Formula; Symmetry; Case; Functional; Remark; Substitution energy [eV]
FePt3; P4/mmm; Zn_Pt defect (site 2 of 2), 1 in 24; DFT (PBEsol); -; -0.53
Hf3N4; C2/m; Zr_Hf defect (site 2 of 2), 1 in 12; MACE-MPA-0+D3(BJ) (machine-learned potential); -; 0.52
TaCr2; Fd-3m; Cd_Ta defect, 1 in 8; r²SCAN+SOC; -; 1.83
RhPtSi; F-43m; Au_Pt defect, 1 in 8; PET-OMat-S (machine-learned potential); -; 0.98
Y3Ag3SnSe8; R-3m; Pt_Ag defect, 1 in 6; DFT (r2SCAN); -; 1.07
TlSe-type InGaTe2; I4/mcm; Cu substituting for Ga, 1 in 8; DFT (PBEsol); -; 0.98
SrGe2O5; C2/c; In_Ge defect (6-fold site), 1 in 8; AM05; doubtful: it includes the strain energy of another functional's geometry; 2.04
CsCl-type RuAl; -; Mn_Al defect, 1 in 16; DFT (r2SCAN); -; 0.93
Ti3AlC; R-3m; Cd substituting for Ti, 1 in 21; r²SCAN+SOC; doubtful: it includes the strain energy of another functional's geometry; 2.79
CaPtSi; P213; Sn substituting for Si, 1 in 16; DFT (PBEsol); -; 0.89
Sr2Pt3AuGa4; C222; Ge_Ga defect (site 1 of 3), 1 in 12; hybrid DFT (HSE06); -; 0.21
WCrCo2; P4/mmm; Ta_W defect, 1 in 8; DFT (PBEsol); -; -0.29
ordered Sn0.1875Si0.8125; Pm; Bi_Sn defect (site 2 of 3), 1 in 6; PET-OMat-S (machine-learned potential); -; 0.93
ZnGaAlSe3Te; P1; Sb_Te defect, 1 in 5; DFT (PBEsol); -; 1.43
CsC2O2; C2/m; B substituting for C, 1 in 16; DFT (PBEsol); -; -0.37
L12 Ni3Ge; -; Cu_Ge defect, 1 in 8; DFT (PBEsol); -; 1.83